Calculated properties

crystal & space group & system & functional & remark & result \\
\hline
Tl2Cu(SeO4)2·6H2O Tutton's salt & - & - & DFT (r2SCAN) & - & computed least direct gap 1.55 eV; computed band gap with spin-orbit coupling 1.52 eV \\
(1 1 0) GaNb3O9 surface & Pmc21 & top layer 2 O, then Ga and O & DFT (r2SCAN) & - & filled surface states above valence top 0.31 eV; tensile surface stress averaged over directions -1.7 N/m \\
Cu2MgSnTe4 & I-4 & Cu-on-Mg antisite (Cu_Mg), at the defect's most favorable μ limit & r²SCAN+rVV10 with HSE06 band edges & - & formation energy with Fermi level in mid gap 0.00 eV \\
tetragonal BaTiO3 & P4mm & Ta on Ti's site & r²SCAN with HSE06 band edges & further charges may be stable; By its imaginary polar vibration the perfect crystal would distort at 0 K, and these numbers are for the undistorted form & transition level below conduction band (+1/0) 0.00 eV \\
(1 1 1) Cs2P3 surface & Fmmm & top layer Cs, then P, Cs and P & r²SCAN+rVV10 & - & tensile surface stress averaged over directions 0.2 N/m \\
(01-12) CaPdF6 surface & R-3 & top layer F, then 2 F, from the bulk band edges & DFT (r2SCAN) & - & electron affinity 6.5 eV \\
ordered Ga0.25Al0.75P & P-43m & C dopant on a P site (C_P), at the defect's most favorable μ limit & r²SCAN with HSE06 band edges & - & formation energy with Fermi level in mid gap 1.22 eV \\
(10-10) V3C2 surface & R-3c & top layer a half layer of V3C2, then V3C2 & DFT (r2SCAN) & - & outer atoms move out from slab middle (V) -0.19 Å \\